DFT results

TiAl4 (space group I4/m, No. 87), (110) face; r²SCAN; work function 3.94 eV
Zr2Mo2C3 (space group C2/m, No. 12), (31-1) face; r²SCAN; work function 3.74 eV
V2BeSi3 (space group C2221, No. 20), (100) face; r²SCAN; work function 4.11 eV
LiNiAl2 (space group Fm-3m), (111) surface, no spin; r²SCAN; work function 3.38 eV
Na7Ca2Pd (space group P4/mmm, No. 123), (105) face; r²SCAN; work function 2.91 eV
CsAu4 (space group Fmmm, No. 69), (112) face; r2SCAN+rVV10; work function 3.86 eV
LiAu2Tl (space group Pmma, No. 51), (001) face; r²SCAN; work function 3.58 eV
MgBeSi (space group F-43m, No. 216), (100) face; r²SCAN; work function 3.77 eV
ScZn3 (space group Pm-3m), (111) surface; r²SCAN; work function 3.64 eV
Ta6Mo2FeBe3 (space group P-3m1, No. 164), (11-21) face; r²SCAN; work function 4.19 eV
zirconium (Zr) (space group R-3m, No. 166), (10-11) face; r2SCAN+D4; work function 3.65 eV; vs measured: Zr (α, P63/mmc): work function 4.05 eV
ordered ScGe0.5Si0.5O (space group P-4m2, No. 115), (100) face; r²SCAN; work function 3.83 eV